interface between Eu and AlN(101̄0) | r²SCAN with HSE06 band edges (remark: this method failed its lab check) | n-type Schottky barrier height: 2.65 eV | p-type Schottky barrier height: 2.96 eV
Pb(111) on SnO2(110) (rutile structure) | r²SCAN+rVV10 with HSE06 band edges | n-type Schottky barrier height: -0.49 eV
In(101) on Hf-ended SrHfO3(010) (orthorhombic perovskite structure) | r²SCAN+rVV10 with HSE06 band edges | n-type Schottky barrier height: 2.06 eV
interface between NbCrN and GaAs(001) | r²SCAN with HSE06 band edges (remark: this method failed its lab check) | n-type Schottky barrier height: 0.49 eV | p-type Schottky barrier height: 0.74 eV
interface between Pt₂Ge and Ge(001) | r²SCAN with HSE06 band edges | n-type Schottky barrier height: 0.72 eV | p-type Schottky barrier height: -0.07 eV
WO₃(010) with a W(110) overlayer | r²SCAN+rVV10 with HSE06 band edges | n-type Schottky barrier height: -0.10 eV
amorphous Dy0.6Al0.4O0.91N0.39 on monolayer MoSe2 | r²SCAN with hybrid band edges (remark: a learned potential made the glass; this method failed its lab check; 4f levels left out) | conduction-edge offset (barrier for electrons): 2.353 eV | valence-edge offset (barrier for holes): -0.049 eV
corundum-type Al₂O₃(112̄0) with a Pb(111) overlayer | r²SCAN+rVV10 with HSE06 band edges | n-type Schottky barrier height: 2.63 eV
monolayer PtSe2 on Td-MoTe2 | r²SCAN+rVV10 with HSE06 band edges (remark: this method failed a lab check: a barrier's change between two contacts, against spectra) | n-type Schottky barrier height: 0.809 eV | p-type Schottky barrier height: 0.932 eV
cubic Cu₃Au(100)/orthorhombic Ba₂PdF₆(100) interface | r²SCAN+rVV10 with HSE06 band edges (remark: this method failed a lab check: a barrier's change between two metals on one substrate) | n-type Schottky barrier height: 1.05 eV | p-type Schottky barrier height: 2.98 eV
cubic ZrMo₂(100)/hexagonal MgTe(112̄0) interface | r²SCAN+rVV10 with HSE06 band edges (remark: this method failed a lab check: a barrier's change between two metals on one substrate) | n-type Schottky barrier height: 0.83 eV | p-type Schottky barrier height: 2.29 eV
cubic ThRh₃(100)/tetragonal Ca₄Sb₂O(001) interface | r²SCAN+rVV10 with HSE06 band edges (remark: this method failed a lab check: a barrier's change between two metals on one substrate) | n-type Schottky barrier height: 0.29 eV | p-type Schottky barrier height: 1.08 eV